Computed values

Formula & Symmetry & Case & Method & Result \\
\hline
lithium cuprate & Immm, #71 & start: r²SCAN & G0W0@r²SCAN & QP gap E$_g$ from r2SCAN-based G0W0 3.13 eV; spin-conserving E$_g$^dir (G0W0/r²SCAN) 3.58 eV; spin splitting of the conduction band edge (r2SCAN+G0W0) 0.00 eV; energy separation between the spin-up and spin-down valence band maxima in single-shot GW starting from r2SCAN 0.00 eV \\
Al$_2$Ti$_3$O$_5$ & P1, #1 & - & r²SCAN+U & computed band gap E$_g$ 0.00 eV \\
Mg$_3$VO$_4$ & Cmm2, #35 & - & r2SCAN & maximum magnetic moment on an individual atom 2.08 μ_B; μ$_{0M}$ 0.00 T; energy by which FM order is favored over the best competing order -381 meV per magnetic atom \\
ZnThO$_3$ & Pnma, #62 & - & HSE06 & computed band gap E$_g$ 5.08 eV \\